[r²SCAN] ErCCl (C2/m, #12): ΔE_f = -1.51 eV/atom
[r²SCAN] SnSb2Te (R3m): ΔE_f = -0.12 eV/atom
[r²SCAN] CuAlSeS (I212121): ΔE_f = -0.85 eV/atom
[r2SCAN+rVV10] Cu2ZrCl6 (Cm, #8): ΔE_f = -1.47 eV/atom
[r²SCAN] Cs2KNaTe2 (Cmcm): ΔE_f = -1.18 eV/atom
[r²SCAN] CaLaTc4Si4 (Cmmm, #65): ΔE_f = -0.55 eV/atom
[GGA-PBEsol] KBiF4 (R-3m, #166): ΔE_f = -2.58 eV/atom
[DFT-LDA] 1T-palladium diselenide (P-3m1, #164): ΔE_f = -0.36 eV/atom